Calculated properties

Compound	Case	Theory	Remark	Result
Ir(111) with 1.0×10¹⁴ Cl/cm² on its terrace	etch step *IrCl2 + *Cl → IrCl3(g) (the Ir is an adatom, and takes Cl from the terrace), 1.02 nm² cell	rev-vdW-DF2//r²SCAN+rVV10	not checked against measurements; other bonds change too; the initial surface has a lower form; the open-shell product is less sure	reaction energy (to the separated products) 4.37 eV
Ru(0001) with 1.0×10¹⁴ F/cm² on its terrace	etch step *RuO2F + *F → RuO2F2(g) (the Ru is an adatom, and takes F from the terrace), 1.01 nm² cell	r²SCAN+rVV10	not checked against measurements	reaction energy (to the separated products) 5.51 eV
Si$_{30}$B$_8$O$_{72}$ glass (a borosilicate with cation ratio B:Si = 4:15)	reaction B-O + H2O → B-OH + H-O of one molecule with one B-O bond, lowest found in a search over such bonds	r²SCAN on r²SCAN+rVV10 geometries	the same calculation in r2SCAN+rVV10 missed its lab check on reaction energies; the glass is a bond-switching model	reaction energy (from the free gas and the empty glass, negative if favourable) -0.71 eV
non-crystalline HfO$_2$ with 6.7 surface OH groups per square nanometer	reaction O-H* + HfCp2Cl2 → O-Hf(C5H5)Cl2* + CpH (HfCp2Cl2 = dichlorobis(cyclopentadienyl)hafnium), 1.19 nm² cell	optB88-vdW//r²SCAN+rVV10	not checked against measurements; one patch of a glass that a learned potential made	reaction energy (from the separated reactants to the adsorbed products) -1.89 eV; reaction energy (from the separated reactants to the separated products) -1.42 eV; desorption energy of the gaseous product 0.47 eV
Si(110) with a monolayer of F (one on each outermost Si atom)	etch step (*Si)SiF3 + HF(g) → *SiH + SiF4(g) (HF breaking the last Si-Si back bond; once the site has reacted with 2 F2), 1.25 nm² cell	r²SCAN+rVV10	not checked against measurements; may include the relief of strain in an etched pit	reaction energy (from the separated reactants to the separated products) -2.47 eV; reaction energy (from the separated reactants to the adsorbed products, before desorption) -2.71 eV; desorption energy of the gaseous product 0.24 eV
pristine TiN(100)	reaction [C2H3O2]* + WF6 → F* + [C2H3O2]WF5* at a full inhibitor layer of acetic acid (bound by AcOH → C2H3O2* + ½ H2; 5.6 per nm²), less one molecule per cell,, 1.78 nm² cell	r²SCAN+rVV10	not checked against measurements; other bonds change too	reaction energy (from the separated reactants to the adsorbed products) -0.95 eV
the reaction MoO(NH2)(OH)* → MoO(NH2)* + OH* on Mo/N-terminated β-Mo2N(001)	-	RPBE//rev-vdW-DF2	this method puts whole depositions too far uphill	reaction energy (each species adsorbed separately) 0.07 eV
the reaction CH4* → CH3* + H* on Si-terminated CoSi2(111)	-	optB88-vdW//rev-vdW-DF2	not checked against measurements	reaction energy (each species adsorbed separately) -0.06 eV